Computed values

1. FeCo₁₄Ge in P4/mmm, no. 123: r²SCAN Fe 3d projected DOS at the Fermi level (states/eV per Fe atom) 0.63, Co 3d projected DOS at the Fermi level (states/eV per Co atom) 0.61, Ge 4s projected DOS at the Fermi level (states/eV per Ge atom) 0.057, Ge 4p projected DOS at the Fermi level (states/eV per Ge atom) 0.24
2. TaNb₁₂Sn₃ in Pmmm, no. 47: r²SCAN elastic tensor component C44 55.8 GPa, elastic tensor component C55 51.8 GPa, elastic tensor component C66 61.7 GPa